DFT results

We ran PBEsol on r2SCAN geometries on Mo impurity in NbAl₃ [#139] (element-rich limits at μi = μi(pure element) or where a vacancy formation energy reaches zero, other compounds neglected) (remark: the same calculation in r2SCAN missed its lab check; this route is in doubt) and found that its Q (V_Al mechanism, equilibrium, Nb-rich, from the most stable site) is 3.39 eV and its activation energy for Al-vacancy-mediated diffusion at equilibrium under Al-rich conditions, referenced to the most stable site is 6.22 eV.